First-principles data

ZrTi3N [Pm-3m] by r²SCAN → Zr-site V_zz 0.00 ×10²¹ V/m², Ti-site V_zz -7.17 ×10²¹ V/m², η_Q(Ti) 0.00, magnitude of the Ti quadrupole coupling constant 42.8 MHz, highest zero-field quadrupole resonance frequency of the Ti nuclei 9.17 MHz, N-site V_zz 0.00 ×10²¹ V/m²
AlRhO2 (aluminum rhodium oxide) [#194] by r²SCAN → Al-site V_zz 0.65 ×10²¹ V/m², η_Q(Al) 0.00, magnitude of the Al quadrupole coupling constant 2.30 MHz, highest zero-field quadrupole resonance frequency of the Al nuclei 0.690 MHz, Rh-site V_zz -8.80 ×10²¹ V/m², η_Q(Rh) 0.00
Mg2HfPd3 [P4/mmm] by r²SCAN → Mg-site V_zz -0.15 ×10²¹ V/m², η_Q(Mg) 0.00, magnitude of the Mg quadrupole coupling constant 0.726 MHz, highest zero-field quadrupole resonance frequency of the Mg nuclei 0.218 MHz, Hf-site V_zz 2.58 ×10²¹ V/m², η_Q(Hf) 0.00
ZnCsPO4 [#62] by r²SCAN → Cs-site V_zz 3.63 ×10²¹ V/m², η_Q(Cs) 0.21, magnitude of the Cs quadrupole coupling constant 0.301 MHz, highest zero-field quadrupole resonance frequency of the Cs nuclei 0.064 MHz, Zn-site V_zz 1.99 ×10²¹ V/m², η_Q(Zn) 0.23
Zr-Au-In compound ZrAuIn2 [#123] by r²SCAN → Zr-site V_zz 1.12 ×10²¹ V/m², η_Q(Zr) 0.00, magnitude of the Zr quadrupole coupling constant 4.78 MHz, highest zero-field quadrupole resonance frequency of the Zr nuclei 1.43 MHz, In-site V_zz 15.5 ×10²¹ V/m², η_Q(In) 0.01
CdRbSbI6 [#149] by r²SCAN+rVV10 → Sb-site V_zz -0.31 ×10²¹ V/m², η_Q(Sb) 0.00, magnitude of the Sb quadrupole coupling constant 4.03 MHz, highest zero-field quadrupole resonance frequency of the Sb nuclei 1.21 MHz, I-site V_zz -32.6 ×10²¹ V/m², η_Q(I) 0.90
RbAtCl4 [I4/mcm] by r²SCAN+rVV10 → Cl-site V_zz 21.1 ×10²¹ V/m², η_Q(Cl) 0.05, magnitude of the Cl quadrupole coupling constant 41.6 MHz, highest zero-field quadrupole resonance frequency of the Cl nuclei 20.8 MHz
C10H4CuN5O2 [#2] by r²SCAN+rVV10 → Cu-site V_zz 1.66 ×10²¹ V/m², η_Q(Cu) 0.22, magnitude of the Cu quadrupole coupling constant 8.84 MHz, highest zero-field quadrupole resonance frequency of the Cu nuclei 4.45 MHz